Simulation summary

r²SCAN+rVV10 gives Sb2S3 (space group C2/m) (at 300 K) a wavenumber below which modes carry 50% of the heat in a polycrystal with 100 nm grains of 45 1/cm and a wavenumber below which modes carry 90% of the heat in a polycrystal with 100 nm grains of 114 1/cm.
r²SCAN+rVV10 gives monoclinic RbSb2 (space group C2/m) (temperature: 600 K) a wavenumber below which modes carry 50% of the heat in a polycrystal with 100 nm grains of 31 1/cm and a wavenumber below which modes carry 90% of the heat in a polycrystal with 100 nm grains of 72 1/cm.
r²SCAN+U gives rhombohedral Bi2MnSnO6 (space group R3) (temperature: 300 K) a wavenumber below which modes carry 50% of the heat in a polycrystal with 100 nm grains of 47 1/cm and a wavenumber below which modes carry 90% of the heat in a polycrystal with 100 nm grains of 168 1/cm.
r²SCAN+rVV10 gives orthorhombic K2NiAs2 (space group Cmcm) (temperature: 300 K) a wavenumber below which modes carry 50% of the heat in a polycrystal with 100 nm grains of 40 1/cm and a wavenumber below which modes carry 90% of the heat in a polycrystal with 100 nm grains of 142 1/cm.
DFT-r2SCAN predicts that monoclinic Mg5CdS6 (space group C2/m) (temperature: 600 K) has a wavenumber below which modes carry 50% of the heat in a polycrystal with 100 nm grains of 122 1/cm and a wavenumber below which modes carry 90% of the heat in a polycrystal with 100 nm grains of 259 1/cm.
r²SCAN+U gives monoclinic NiTi2O2(PO4)2 (space group P21/c) (temperature: 300 K) a wavenumber below which modes carry 50% of the heat in a polycrystal with 100 nm grains of 90 1/cm and a wavenumber below which modes carry 90% of the heat in a polycrystal with 100 nm grains of 269 1/cm.
DFT-r2SCAN gives monoclinic Gd3ONSe2 (space group C2/m) (temperature: 600 K) a wavenumber below which modes carry 50% of the heat in a polycrystal with 100 nm grains of 61 1/cm and a wavenumber below which modes carry 90% of the heat in a polycrystal with 100 nm grains of 163 1/cm.
r²SCAN+U gives orthorhombic LuMnO3 (temperature: 300 K) a wavenumber below which modes carry 50% of the heat in a polycrystal with 100 nm grains of 81 1/cm and a wavenumber below which modes carry 90% of the heat in a polycrystal with 100 nm grains of 424 1/cm.